Calculated properties

Crystal & Symmetry & Method & Result \\
\hline
AsNiY & P-6m2 & DFT-HSE06 & calculated band gap 0.00 eV \\
LaScO2Te & I4mm & DFT-PBEsol & static permittivity 31.8 \\